Task: estimate the RPBE result for Si at the Σ17 [001] (530) STGB in Mo (bcc) (segregant areal density 1.15 nm^-2) (remark: the same calculation in r2SCAN missed its lab check).
Answer: lowest segregation energy E_seg,min with respect to the most stable solute site in bulk Mo (negative if bound) -0.57 eV